First-principles data

With r2SCAN+rVV10, we obtain for a surface Al atom (bonded to 5 O, and to Cl of the adsorbate; 0.2 Å below the adsorbate-free surface's top heavy atom; one of 2 alike) beside intact adsorbed HfCl4 on bare alpha-Al2O3 (1-102) (surface coverage 0.82 nm⁻²) a minimum bond distance r_min(Al–O) of 1.78 Å, a length of the longest aluminum–oxygen bond of 2.03 Å and a distance from surface Al to the bonded Cl atom of the adsorbate of 2.36 Å.